Simulation summary

| Formula | Symmetry | Method | Result |
|---|---|---|---|
| orthorhombic In4 Pd2 Tb5 | Pbam | DFT-r2SCAN | formation energy from the elements -0.8 eV per atom |
| triclinic At4 La1 | P1̄ | r2SCAN+rVV10 | mean Bader charge on lanthanum atoms 1.76 e; mean Bader charge on astatine atoms -0.44 e |
| orthorhombic Ag1 Au3 Zn2 | Cmmm | DFT-r2SCAN | dNN(Au–Zn) 2.66 angstrom; dNN(Ag–Au) 2.77 angstrom |
| rhombohedral Cu2 In1 Pd1 Sc4 | R3̄m | DFT-r2SCAN | interband contribution to ε2 at 3 eV 8.8; interband contribution to ε2 at 5 eV 10 |
| orthorhombic Ba2 O3 Sr1 | Fddd | r2SCAN shifted to the HSE06 gap | refractive index n (λ → ∞) 1.90; ε∞ 3.60; index of refraction n for 589 nm light 1.94; birefringence in the long-wavelength limit 0.002; birefringence Δn at 589 nm 0.002; V-number 29 |
| monoclinic Ba1 Nb1 Rb1 Se4 | P2₁/m | r2SCAN+rVV10 | energy offset between the first and second valence bands 0.03 eV |
| triclinic niobium dioxyfluoride (NbO₂F) | P1̄ | r2SCAN shifted to the HSE06 gap | principal refractive index at 589 nm (45° from b) 1.75; refractive index for 589 nm light polarised at an angle of 37° to the a-axis 2.18; principal refractive index at 589 nm (46° from b) 2.32 |
| cuprosklodowskite (CuU₂Si₂O₁₀(OH)₂·6H₂O) | - | DFT-HSE06 | computed band-gap energy 4.1 eV |
| tetragonal Au2 Pd9 Zr1 | P4/mmm | DFT-r2SCAN | formation energy from the elements -0.3 eV per atom |
| Sc3ZrP4 | Cmmm | DFT-r2SCAN | unscreened Drude plasma energy 4.26 eV; energy of the lowest plasmon mode 18.01 eV; αs (opaque sample) 57 %; T_lum (film thickness 10 nm) 33 %; hyperbolic bandwidth 0.00 eV; absorptive part ε2 of the interband dielectric function averaged from 800 to 2500 nm 7.1 |
| hexagonal Al3 La1 Pd2 | P6/mmm | DFT-r2SCAN | elastic tensor component C11 179 GPa; elastic tensor component C12 70.2 GPa; elastic tensor component C13 77.6 GPa; elastic tensor component C33 213 GPa; elastic tensor component C44 57.2 GPa |
| orthorhombic Hf1 Rh1 Zr2 | Cmcm | DFT-r2SCAN | elastic shear modulus 38.0 GPa; modulus of elasticity 102 GPa; Poisson coefficient 0.35; calculated density 9.36 g/cc; modulus of hydrostatic compression 112 GPa; universal anisotropic index 0.41 |
| trigonal Ir2 Mg6 Pd1 | P3̄m1 | DFT-r2SCAN | occupation n_5d per Ir atom 8.8; EF-referenced center of mass of the occupied Ir 5d partial DOS -2.21 eV; occupation n_4d per Pd atom 9.7; EF-referenced center of mass of the occupied Pd 4d partial DOS -3.36 eV |
| CaLaMg2 | P4/mmm | DFT-r2SCAN | mean Bader charge on calcium atoms 1.20 e; mean Bader charge on lanthanum atoms 0.64 e; mean Bader charge on magnesium atoms -0.92 e |
| olivine-type sodium tetrachlorozincate | - | DFT-r2SCAN | electron m* (∥ c) 0.45 m_0; electron effective mass along [010] 0.48 m_0; me* along a 0.51 m_0 |
| monoclinic Mg3 Pt2 | C2/m | DFT-r2SCAN | volume-specific absorption cross-section σ_abs/V of a small sphere in H₂O (400–700 nm) 21 μm²/μm³; volume-specific absorption cross-section σ_abs/V of a small sphere in H₂O (700–1350 nm) 3.0 μm²/μm³ |